Computed values

When SiCl4 adsorbed on α-quartz SiO2(10-10) with 7.6 vicinal silanols per nm² (non-dissociative adsorption, θ = 0.76 nm⁻²) is calculated with CCSD(T)-corrected RPA+rSE//r2SCAN+rVV10 (remark: not checked against measurements), the E_ads (negative for stable adsorption) is -0.33 eV.